crystal & functional & result \\
\hline
bcc Na (110)/cubic YSe (100) stack & r2SCAN+rVV10 & W_sep 0.488 J/m^2; shortest interatomic distance across the interface 2.92 Å; contact potential difference 0.240 eV \\
c-BN (110)/cubic CdSe (110) stack & r2SCAN+rVV10 & W_sep 0.329 J/m^2; shortest interatomic distance across the interface 2.37 Å; interfacial dipole energy 0.555 eV \\
I4/mcm Cr5B3(112) on Pm-3m TbMg(100), fit 3 & r2SCAN+rVV10 & W_sep 3.65 J/m^2; shortest interatomic distance across the interface 2.44 Å; contact potential difference 1.03 eV \\
trigonal CaMg₂N₂ (0001)/hexagonal BN (0001) stack & r2SCAN+rVV10 & W_sep 0.325 J/m^2; shortest interatomic distance across the interface 2.99 Å; interfacial dipole energy 0.706 eV \\